{"compound": "LiAgCdSiS₄", "space_group": "I-4", "method": "r2SCAN+rVV10", "ρ_calc [g/cm³]": 3.71, "formation energy ΔEcp relative to the most competing phases [meV/atom]": 17, "crystal binding energy relative to isolated atoms [eV atom⁻¹]": 3.74}
{"compound": "Y₃Pd₄", "space_group": "R-3", "method": "r2SCAN meta-GGA", "ρ_calc [g/cm³]": 7.98, "formation energy ΔEcp relative to the most competing phases [meV/atom]": -8, "crystal binding energy relative to isolated atoms [eV atom⁻¹]": 5.04, "Fermi-level density of states [per eV per atom]": 0.39}
{"compound": "Dy₁₅H₄O₁₅F₁₁", "space_group": "Cm", "method": "r2SCAN meta-GGA", "ρ_calc [g/cm³]": 8.26, "formation energy ΔEcp relative to the most competing phases [meV/atom]": 18}
{"compound": "Co₅Si", "space_group": "Pmmn", "method": "r2SCAN meta-GGA", "ρ_calc [g/cm³]": 8.25, "formation energy ΔEcp relative to the most competing phases [meV/atom]": 72, "crystal binding energy relative to isolated atoms [eV atom⁻¹]": 4.80, "Fermi-level density of states [per eV per atom]": 0.67}
{"compound": "Mg₄TiO₅", "space_group": "I4/mmm", "method": "r2SCAN meta-GGA", "ρ_calc [g/cm³]": 3.92, "formation energy ΔEcp relative to the most competing phases [meV/atom]": 108, "crystal binding energy relative to isolated atoms [eV atom⁻¹]": 5.40, "Fermi-level density of states [per eV per atom]": 0.21}
{"compound": "KAsO₃", "space_group": "P-1", "method": "r2SCAN meta-GGA", "ρ_calc [g/cm³]": 3.05, "formation energy ΔEcp relative to the most competing phases [meV/atom]": 24, "crystal binding energy relative to isolated atoms [eV atom⁻¹]": 4.09}
{"compound": "NiOs₉Cu₆Zn₂H₂", "space_group": "P3m1", "method": "r2SCAN meta-GGA", "ρ_calc [g/cm³]": 15.60, "formation energy ΔEcp relative to the most competing phases [meV/atom]": 89, "crystal binding energy relative to isolated atoms [eV atom⁻¹]": 5.39, "Fermi-level density of states [per eV per atom]": 0.43}
{"compound": "Y₂ThGeSi₄", "space_group": "Amm2", "method": "HSE06 hybrid DFT", "ρ_calc [g/cm³]": 5.96, "formation energy ΔEcp relative to the most competing phases [meV/atom]": 33}
{"compound": "TaAlC₂", "space_group": "P6₃/mmc", "method": "r2SCAN meta-GGA", "ρ_calc [g/cm³]": 9.26, "crystal binding energy relative to isolated atoms [eV atom⁻¹]": 6.75, "Fermi-level density of states [per eV per atom]": 0.268}
{"compound": "Sr₆Mg₂₀In₃", "space_group": "R-3m", "method": "r2SCAN meta-GGA", "ρ_calc [g/cm³]": 2.80, "crystal binding energy relative to isolated atoms [eV atom⁻¹]": 1.97}
{"compound": "GdPaZr₆O₁₆", "space_group": "I-4m2", "method": "r2SCAN meta-GGA", "ρ_calc [g/cm³]": 6.96, "formation energy ΔEcp relative to the most competing phases [meV/atom]": 49, "crystal binding energy relative to isolated atoms [eV atom⁻¹]": 7.48}
{"compound": "SrTm₂Se₄", "space_group": "Pnma", "method": "r2SCAN+rVV10", "ρ_calc [g/cm³]": 6.62, "formation energy ΔEcp relative to the most competing phases [meV/atom]": -36}